r²SCAN+rVV10 predicts that the interface between CuPd (110) and thorium dioxide (110) (fluorite structure) (remark: this method failed a lab check: a work of adhesion's change between two substrates) has a work of separation of 1.21 J/m², a work of adhesion (at most twice the metal's surface energy) of 1.21 J/m² and a contact angle of 112 degrees.

r²SCAN+rVV10 gives the interface between antimony (0001) and vanadium disilicide (0001) (C40 structure) a work of separation of 1.26 J/m², a contact angle of 0 degrees and a spacing of 2.27 Å.

r²SCAN+rVV10 gives the P6$_{3}$/mmc hafnium (0001)/P$\bar{6}$m2 niobium nitride (10$\bar{1}$1) interface a work of separation of 4.00 J/m², a shortest distance across of 2.32 Å and a contact potential of 1.05 eV.

r²SCAN+rVV10 gives the P2/c yttrium tantalate (001)/I$\bar{4}$2d CuBSe$_{2}$ (101) interface a work of separation of 0.81 J/m², a shortest distance across of 1.39 Å and an interface dipole of -0.90 eV.

r²SCAN+rVV10 predicts that the interface between silver (001) and ditungsten carbide (111) (ζ-Fe2N structure) has a work of separation of 2.35 J/m², a work of adhesion (at most twice the metal's surface energy) of 2.35 J/m², a contact angle of 36 degrees and a spacing of 1.82 Å.

r²SCAN+rVV10 predicts that the R$\bar{3}$c gallium oxide (0001)/Fm$\bar{3}$m lead sulfide (111) interface has a work of separation of 0.99 J/m², a shortest distance across of 2.25 Å and an interface dipole of 0.04 eV.

r²SCAN+rVV10 gives the Cmcm tantalum monoboride (001)/I4$_{1}$/amd tin (101) interface a work of separation of 2.61 J/m², a shortest distance across of 2.28 Å and a contact potential of -0.41 eV.

r²SCAN+rVV10 predicts that the interface between nickel monoaluminide (110) and Al-terminated Ta$_{2}$AlC (0001) (211 MAX structure) has a work of separation of 3.25 J/m², a work of adhesion (at most twice the metal's surface energy) of 3.25 J/m² and a spacing of 2.20 Å.